[DD-RSH-CAM] AlGa₇As₈ (No. 216), iridium substituting for gallium (IrGa), ordered alloy, Wyckoff position 4a, coordinated by 4 As at an average distance of 2.46 Å: closest iridium–arsenic distance, charge state -1 = 2.35 angstrom, displacement of Ir from the lattice site in charge state -1 = 0.15 angstrom, closest iridium–arsenic distance, charge state -2 = 2.38 angstrom, displacement of Ir from the lattice site in charge state -2 = 0.16 angstrom